Computed values

Sr4O6S2 in P1 was studied in r²SCAN, where its mass density equals 4.00 g/cm^3, its energy above the lowest-energy combination of other phases equals 109 meV per atom and its energy of cohesion equals 5.02 eV per atom.
Within r2SCAN+rVV10, WCuF8 in P-1 is found to have a mass density of 5.05 g/cm^3, an energy above the lowest-energy combination of other phases of 56 meV per atom and an energy of cohesion of 4.50 eV per atom.
Within r2SCAN+U, Cu4VO4 in C2/m is found to have a mass density of 5.63 g/cm^3, an energy above the lowest-energy combination of other phases of 134 meV per atom and a DOS at EF of 0.21 per eV per atom.
ScCu5O4 in Pc was studied in r²SCAN, where its mass density equals 6.16 g/cm^3, its energy above the lowest-energy combination of other phases equals 66 meV per atom and its DOS at EF equals 0.15 per eV per atom.